DFT results

| Formula | Space group | Case | Functional | Remark | Surface energy [J/m²] |
|---|---|---|---|---|---|
| HfNbO4 | Pmmn | (010) surface, 7.2 Å film | optB86b-vdW | doubtful: it includes the strain energy of another functional's geometry | 1.1 |